We ran r2SCAN on r2SCAN+rVV10 geometries on a Cl atom (in Cl3Si; bonded to Si; one of 3 alike) of reacted SiCl4 (split into Cl3Si (on O) and Cl (with no bond to the surface)) on AlN(10-10) fully covered with Al-OH and N-H groups (one OH per top Al, one H per top N) (adsorption density 1.08 nm⁻²) (remark: the surface is metastable, as it has a lower form; other products may be lower) and found that its ground-state Bader charge of Cl is -0.74 e, its Bader charge of Cl with the core hole (hole charge included) is 0.04 e, its change in adsorbate Bader electron population from the ground state to the core-hole state (overestimates electron transfer) is 0.12 and its range (max − min) of Cl 2p3/2 shifts over like atoms in the initial-state approximation is 0.17 eV.
When a surface Cl atom (bonded to Hf; level with the surface's top heavy atom; one of 3 alike) of chlorinated monoclinic HfO2(-111), with 2.3 terminal Cl and 6.9 bridging Cl per nm² is calculated with r2SCAN on r2SCAN+rVV10 geometries, the ground-state Bader charge of Cl is -0.66 e and the Bader charge of Cl with the core hole (hole charge included) is 0.06 e.